Simulation summary

compound & system & functional & remark & log10 of the reactive sticking coefficient at 300 °C, neglecting site blocking by the layer \\
\hline
dissociation of adsorbed N$_2$H$_4$ to adsorbed NH$_2$NH and H on Mo(321) with 1.8 preadsorbed acetylacetonate ligands per nm² & 1.67 nm² cell, acac: acetylacetonate & harmonic transition-state theory on optB88-vdW//rev-vdW-DF2 & the same calculation in rev-vdW-DF2 missed its lab check on clean surfaces' barriers; the layer has a lower arrangement that the search missed; any barrier to entering the layer is left out & 0.0 \\
formation of Ru(CO)$_3$* and CO* from Ru(CO)$_4$* on the (0001) facet of Ru already carrying 3.9 CO* per nm² & 1.02 nm² cell & harmonic transition-state theory on RPBE//rev-vdW-DF2 & the barrier may be far too high, as the top wasn't joined to the reactant; no saddle, as the path falls straight to the products; may be too fast, as any rise to the separated fragments isn't counted & 0.0 \\
the reaction Ir(cod)(Cp)* → Ir(cod)* + (Cp)* on Ir(211) precovered with 7.7 NH per nm² & 1.82 nm² cell, cod: 1,5-cyclooctadiene & harmonic transition-state theory on r2SCAN+rVV10//rev-vdW-DF2 & the same calculation in rev-vdW-DF2 missed its lab check on clean surfaces' barriers; a lower path may have been missed; DFT didn't follow the whole path; may be too fast, as any rise to the separated fragments isn't counted & -10.5 \\